Simulation summary

When Y₂GaAl₄Si (space group Amm2) (-1.5% biaxial strain in the (001) plane) is calculated with HSE06 hybrid DFT, the density of states within about 0.2 eV of the Fermi level is 0.168 states/eV per atom and the mean in-plane stress, positive in tension is -1.012 GPa. We ran rev-vdW-DF2 on WSbBi (space group I4/mmm) (-0.8% uniaxial strain along [001]) and found that its density of states within about 0.2 eV of the Fermi level is 0.504 states/eV per atom, its energy relative to the unstrained cell is 0.370 meV/atom and its uniaxial stress, positive in tension is -0.337 GPa. When Ge₃Te₄ (space group R-3m) is calculated with rSCAN (remark: doubtful), the density of states within about 0.2 eV of the Fermi level is 0.496 states/eV per atom. When ordered Hf₂Te₂.₅S₀.₅ (space group C2/m) is calculated with r2SCAN meta-GGA, the density of states within about 0.2 eV of the Fermi level is 0.307 states/eV per atom. When LaIrAl (space group P-62m) is calculated with HSEsol, the density of states within about 0.2 eV of the Fermi level is 0.530 states/eV per atom. We ran r2SCAN meta-GGA on PtAg₃ (space group Pm-3m) (+1.2% shear strain between [001] and [110]) and found that its density of states within about 0.2 eV of the Fermi level is 0.255 states/eV per atom, its mean Fermi velocity is 9.436 10⁵ m/s, its energy relative to the unstrained cell is 0.343 meV/atom and its shear stress is 0.618 GPa. When Fe₇InN₂ (space group Fm-3m) (+1.5% biaxial strain in the (001) plane) is calculated with r2SCAN meta-GGA, the density of states within about 0.2 eV of the Fermi level is 0.661 states/eV per atom, the spin polarisation near the Fermi level is -77.60 % and the largest spin moment on one atom is 3.136 μB. When HfTiBr6 (space group Fm-3m) is calculated with DFT-LDA (remark: not the ground state), the density of states within about 0.2 eV of the Fermi level is 0.668 states/eV per atom, the spin polarisation near the Fermi level is 77.00 % and the largest spin moment on one atom is 1.238 μB. When Mn₃Al (space group P4/mmm) is calculated with r2SCAN-L, the density of states within about 0.2 eV of the Fermi level is 1.075 states/eV per atom and the mean Fermi velocity is 2.057 10⁵ m/s. We ran LAK on TiSiGe (space group Fdd2) (+2% uniaxial strain along [100]) and found that its density of states within about 0.2 eV of the Fermi level is 0.326 states/eV per atom. When BaCo₂Si (space group P6₃/mmc) (-2.4% biaxial strain in the (0001) plane) is calculated with HSE12, the density of states within about 0.2 eV of the Fermi level is 0.272 states/eV per atom, the spin polarisation near the Fermi level is -14.94 % and the largest spin moment on one atom is 1.948 μB. We ran SCAN on cubic BaFeO₃ (space group Pm-3m) and found that its density of states within about 0.2 eV of the Fermi level is 0.135 states/eV per atom, its spin polarisation near the Fermi level is 63.88 % and its largest spin moment on one atom is 3.449 μB. When La₃In₃Si (space group Imm2) is calculated with DFT (PBEsol) (remark: doubtful: the average over energy may be far from the value at the Fermi level itself, and can even change the other way), the density of states within about 0.2 eV of the Fermi level is 0.932 states/eV per atom. We ran r2SCAN meta-GGA on VW₂Si₆ (space group Immm) (at 16 GPa) and found that its density of states within about 0.2 eV of the Fermi level is 0.266 states/eV per atom. When VCr₄Mo₂ (space group R-3m) is calculated with DFT-LDA, the density of states within about 0.2 eV of the Fermi level is 0.616 states/eV per atom. We ran r2SCAN meta-GGA on FeIr₄In₃ (space group P4/mmm) and found that its density of states within about 0.2 eV of the Fermi level is 0.355 states/eV per atom, its spin polarisation near the Fermi level is -26.72 % and its largest spin moment on one atom is 3.510 μB. We ran WC on TaW₂Ag (space group Fm-3m) and found that its density of states within about 0.2 eV of the Fermi level is 0.911 states/eV per atom. We ran HSE06 hybrid DFT on Si (space group R-3m) (remark: doubtful: it relaxed to a cell whose proportions differ from the given one's by over 8%) and found that its density of states within about 0.2 eV of the Fermi level is 0.379 states/eV per atom and its mean Fermi velocity is 16.75 10⁵ m/s. When MoCo₅ (space group Cmmm) (on the lattice of FeCo5) is calculated with DFT (PBEsol), the density of states within about 0.2 eV of the Fermi level is 1.351 states/eV per atom, the spin polarisation near the Fermi level is -13.72 %, the shear modulus (Hill average) is 143.3 GPa, the Young's modulus (Hill average) is 364.4 GPa, the largest spin moment on one atom is 0.984 μB and the Poisson's ratio (Hill average) is 0.271. When LaMn₂Sn₂ (space group I4/mmm) is calculated with r2SCAN meta-GGA (remark: not the ground state), the density of states within about 0.2 eV of the Fermi level is 0.407 states/eV per atom, the spin polarisation near the Fermi level is -44.56 % and the largest spin moment on one atom is 4.031 μB. We ran r2SCAN meta-GGA on Zr₄GeC₂Se (space group P-6m2) and found that its density of states within about 0.2 eV of the Fermi level is 0.357 states/eV per atom, its shear modulus (Hill average) is 103.1 GPa, its Young's modulus (Hill average) is 252.8 GPa, its elastic constant C11 is 273.4 GPa, its elastic constant C12 is 82.72 GPa and its elastic constant C13 is 95.14 GPa. When Zr2AlO (space group P63/mmc) is calculated with r2SCAN meta-GGA, the density of states within about 0.2 eV of the Fermi level is 0.568 states/eV per atom, the shear modulus (Hill average) is 86.82 GPa, the Young's modulus (Hill average) is 218.1 GPa, the elastic constant C11 is 252.4 GPa, the elastic constant C12 is 73.67 GPa and the elastic constant C13 is 113.9 GPa. We ran DFT-LDA on ZrAl₅C₄ (space group P3m1) and found that its density of states within about 0.2 eV of the Fermi level is 0.315 states/eV per atom. We ran r2SCAN meta-GGA on AgCu₂I₄ (space group P-42m) and found that its density of states within about 0.2 eV of the Fermi level is 0.772 states/eV per atom.